Relaxed structures from a DFT study of these cases:
- an O vacancy with added 2 H near the interface of amorphous HfO2 on amorphous InGaZn4O7
- an O vacancy near the interface of amorphous HfO2 on amorphous InGaZn4O7

They can include metastable forms and reference structures, such as a clean host or a free molecule. Learned potentials proposed many of the starting structures, and made any amorphous part.

A periodic cell (Ga11Hf40In11O156Zn44, charge +2), relaxed in HSE06:
262
Lattice="11 0 0 0 11 0 0 0 26.5684" pbc="T T T"
O 4.42 8.585 0.166
O 10.971 7.088 0.522
O 2.979 6.467 0.641
O 9.748 9.475 0.849
In 1.478 2.492 0.854
O 6.794 8.956 0.936
Zn 0.202 10.763 1.048
Zn 7.352 7.085 1.101
O 6.177 5.532 1.298
Zn 5.904 1.781 1.447
Zn 2.877 8.354 1.439
O 1.301 4.459 1.474
O 1.885 9.948 1.539
In 8.018 10.498 1.549
O 5.159 10.968 1.504
O 10.881 1.566 2.016
Zn 4.437 6.021 1.975
Zn 3.33 0.063 2.21
O 7.846 1.427 2.227
Zn 10.198 7.898 2.163
O 2.632 1.87 2.491
Zn 5.545 9.166 2.509
O 5.41 3.219 2.608
Ga 9.314 2.364 2.736
O 8.907 4.125 2.669
Zn 6.927 4.364 2.689
O 8.452 7.235 2.774
O 4.256 7.809 2.911
Zn 1.475 5.17 3.222
O 3.457 5.427 3.608
O 7.042 9.977 3.59
Zn 0.986 1.859 3.73
In 3.739 3.216 3.748
O 0.122 6.536 3.658
O 10.229 9.199 3.945
In 9.072 5.693 4.112
O 3.989 10.591 4.066
Zn 8.209 8.647 4.35
Zn 5.78 0.203 4.484
O 9.941 1.914 4.491
O 1.728 3.538 4.459
O 7.114 4.894 4.608
Ga 3.568 7.079 4.579
O 2.167 8.411 4.595
Zn 10.083 10.98 4.719
Ga 0.388 7.981 4.787
O 1.261 0.347 5.126
O 5.02 2.09 5.074
Ga 2.709 10.078 5.208
Zn 6.371 3.39 5.489
O 8.268 7.223 5.663
Zn 1.06 4.682 5.949
O 10.036 4.989 5.885
O 4.932 7.321 5.86
Zn 6.579 6.176 6.045
Zn 9.54 3.083 6.094
O 2.327 6.156 6.188
O 8.863 10.548 6.156
O 5.958 10.873 6.495
O 0.053 7.987 6.598
Ga 1.17 1.373 6.684
Zn 4.642 1.387 6.82
O 7.734 2.483 6.793
O 5.383 4.55 6.868
Zn 5.246 8.996 6.904
O 3.222 9.551 6.949
Ga 7.633 0.58 7.017
O 0.416 3.003 6.962
Zn 3.974 5.787 7.186
In 9.426 6.598 7.333
Zn 10.098 9.612 7.324
O 2.832 1.174 7.466
Zn 1.927 7.731 7.545
O 0.172 0.25 7.759
O 7.581 5.631 8.04
In 6.545 3.763 8.457
Ga 2.581 10.508 8.547
O 5.17 2.134 8.581
O 6.184 8.42 8.554
O 3.468 6.953 8.702
O 9.262 8.458 8.705
O 7.641 0.348 8.839
Zn 0.454 3.909 8.77
O 10.609 5.66 8.796
O 1.477 9.074 8.982
Zn 3.237 2.425 9.218
O 2.339 4.103 9.18
Ga 0.165 0.962 9.463
Zn 5.672 0.601 9.617
In 6.706 6.588 9.672
Zn 4.448 8.382 9.733
O 10.425 2.578 9.787
O 4.106 10.331 9.754
O 1.965 0.864 9.874
In 7.609 9.454 9.895
O 5.291 5.042 10.07
In 10.77 8.908 10.18
In 3.2 5.604 10.313
O 10.143 10.87 10.448
Zn 8.153 1.457 10.527
O 7.29 3.236 10.476
Ga 10.216 5.984 10.537
O 8.377 6.208 10.939
O 6.126 8.142 11.074
O 6.742 0.083 11.16
O 3.943 2.217 11.168
O 0.419 7.226 11.172
Zn 5.488 3.483 11.362
O 3.662 7.401 11.469
O 8.906 8.929 11.473
In 3.255 0.214 11.57
Zn 10.62 2.674 11.727
Zn 8.346 4.399 11.709
O 10.414 4.619 11.763
Zn 2.499 2.95 12.24
O 2.386 4.893 12.178
Zn 1.988 8.072 12.175
O 1.749 9.98 12.189
Zn 9.493 10.636 12.288
O 9.036 1.598 12.363
Zn 8.226 7.552 12.636
Ga 5.13 7.682 12.575
O 0.951 1.975 12.892
Zn 6.377 10.96 13.044
Zn 0.625 5.535 13.113
O 5.142 4.012 13.211
O 4.42 0.371 13.388
O 6.515 6.836 13.464
O 8.21 4.2 13.631
Zn 3.456 4.873 13.824
O 1.537 7.211 13.828
O 10.211 9.914 13.922
Zn 1.121 10.682 13.874
O 6.711 1.722 13.992
Ga 8.414 2.378 13.973
O 9.472 6.775 13.979
O 7.257 9.46 13.973
Zn 6.459 4.981 14.201
O 4.449 8.172 14.248
O 2.921 2.887 14.277
Zn 10.85 8.068 14.386
Hf 4.852 2.27 14.647
O 10.975 4.432 14.674
Hf 0.911 2.598 14.926
Zn 4.253 10.286 15.072
O 9.735 1.94 15.201
O 2.396 9.678 15.166
Hf 9.259 5.297 15.345
Hf 8.666 10.087 15.349
Hf 6.349 7.858 15.429
O 1.047 0.736 15.522
O 2.973 5.62 15.485
Hf 2.7 7.652 15.606
O 7.091 5.918 15.841
O 5.082 3.856 15.962
O 4.736 1.061 16.195
O 8.185 3.751 16.214
O 0.706 7.83 16.205
O 8.294 8.306 16.158
O 5.781 9.64 16.249
O 7.732 0.541 16.376
O 10.236 9.863 16.559
O 1.751 3.186 16.724
O 4.831 7.193 16.732
Hf 1.282 10.257 16.947
Hf 3.292 4.453 17.118
Hf 8.894 2.067 17.179
O 9.773 5.996 17.18
Hf 6.641 4.512 17.427
Hf 10.108 7.977 17.482
O 2.706 8.767 17.475
Hf 5.972 0.177 17.57
O 2.005 0.674 18.084
O 10.272 3.47 18.076
O 10.262 0.945 18.223
O 7.289 2.736 18.27
O 2.875 6.079 18.251
Hf 0.935 2.248 18.518
O 4.87 4.215 18.454
Hf 4.133 7.824 18.473
O 0.213 9.388 18.693
O 7.62 5.661 18.753
O 4.935 9.805 18.784
O 7.587 0.245 18.913
O 8.704 8.59 18.861
O 5.154 1.458 19.179
O 2.351 3.716 19.154
Hf 9.518 5.037 19.201
O 0.367 6.877 19.351
Hf 9.407 10.515 19.541
O 5.667 7.356 19.823
Hf 4.219 3.159 20.096
Hf 1.845 5.578 20.076
Hf 7.246 1.902 20.304
Hf 7.677 7.671 20.312
Hf 1.088 8.693 20.349
O 8.674 3.549 20.354
O 2.909 7.52 20.393
Hf 4.403 10.885 20.411
O 0.679 1.945 20.519
O 2.454 10.215 20.46
O 10.975 4.629 20.691
O 9.033 1.047 20.805
O 9.01 6.356 20.893
O 3.38 1.56 21.12
O 5.94 3.357 21.072
O 3.58 4.924 21.14
O 10.95 10.295 21.052
O 8.45 9.433 21.217
O 6.181 0.439 21.357
Hf 10.051 2.658 21.563
Hf 4.753 7.355 21.679
Hf 1.634 0.606 21.803
O 4.716 9.414 21.82
O 10.981 7.966 22.059
O 1.451 5.969 22.243
O 6.727 7.996 22.173
Hf 10.253 5.855 22.444
O 7.878 2.469 22.626
O 5.781 5.846 22.612
Hf 9.87 9.818 22.803
Hf 6.508 10.059 22.777
O 10.901 1.126 22.911
Hf 6.596 4.027 22.942
O 1.807 3.318 23.012
O 1.765 9.679 22.961
Hf 3.042 4.723 23.136
O 10.333 3.91 23.155
O 3.562 7.216 23.309
O 8.303 5.466 23.404
Hf 1.531 7.693 23.488
O 8.274 10.846 23.505
O 4.67 3.467 23.611
O 2.376 0.997 23.748
O 8.837 8.251 23.784
Hf 7.135 7.047 24.093
O 5.747 0.536 24.18
O 10.959 6.675 24.45
Hf 0.609 2.441 24.464
O 5.985 8.825 24.508
Hf 7.799 1.47 24.638
O 10.859 9.579 24.651
Hf 4.081 1.882 24.845
O 7.232 3.542 24.926
Zn 9.193 4.093 24.871
O 2.475 5.686 24.854
Hf 1.885 10.42 24.96
O 9.587 2.054 25.051
O 5.609 6.077 25.222
O 2.21 8.41 25.269
Hf 3.943 7.161 25.463
O 2.446 2.862 25.623
Hf 9.868 8.073 25.628
O 3.697 0.005 25.717
O 0.035 4.062 25.716
O 8.201 6.986 25.9
O 0.851 0.841 26.025
Hf 5.567 10.151 26.087
Zn 5.947 4.376 26.237
O 7.32 0.315 26.261
O 5.186 2.558 26.341
Hf 1.121 5.61 26.405
